Simulation summary

We ran r²SCAN+rVV10 on a neutral N vacancy defect in Pr5UN6 in C2/m, No. 12 (remark: 4f moments left out) and found that its total magnetic moment change ΔM upon vacancy formation is -0.21 μ_B.

When a neutral O vacancy defect in LiAgV2O4F4 in P2/c, No. 13 is calculated with HSE06+D3, the total magnetic moment change ΔM upon vacancy formation is 2 μ_B.

We ran r2SCAN on a neutral Pd vacancy defect in Na2Pd3Tl in R-3m, No. 166 and found that its total magnetic moment change ΔM upon vacancy formation is 0.00 μ_B.

When a neutral Au vacancy defect in BaAuSb in P63/mmc, No. 194 is calculated with r2SCAN, the total magnetic moment change ΔM upon vacancy formation is 0.00 μ_B.

When a neutral Mg vacancy defect in MgAg12Zn6 in R-3, No. 148 is calculated with r2SCAN, the total magnetic moment change ΔM upon vacancy formation is 0.00 μ_B.

We ran r²SCAN+rVV10 on a neutral Nb vacancy defect in Nb6InBi in Pm-3, No. 200 and found that its total magnetic moment change ΔM upon vacancy formation is 0.00 μ_B.

When a neutral Sc vacancy in Sc2PtSi in Amm2 is calculated with r2SCAN, the total magnetic moment change ΔM upon vacancy formation is 0.00 μ_B.

We ran r²SCAN+rVV10 on a neutral Te vacancy defect in Bi3SbTe6 in R3m, No. 160 and found that its total magnetic moment change ΔM upon vacancy formation is 0.00 μ_B.

When a neutral Ge vacancy in InGe2SbTe5 in P3m1 is calculated with r²SCAN+rVV10, the total magnetic moment change ΔM upon vacancy formation is 0.00 μ_B.

When a neutral S vacancy defect in InSiS3 in R-3, No. 148 is calculated with r²SCAN+rVV10, the total magnetic moment change ΔM upon vacancy formation is 0.00 μ_B.

We ran r2SCAN on a neutral Zn vacancy in Ba2AuZn3 in Fmmm and found that its total magnetic moment change ΔM upon vacancy formation is 0.00 μ_B.

We ran r2SCAN on a neutral Ti vacancy defect in Hf3TiO8 in P-1, No. 2 and found that its total magnetic moment change ΔM upon vacancy formation is 0.00 μ_B.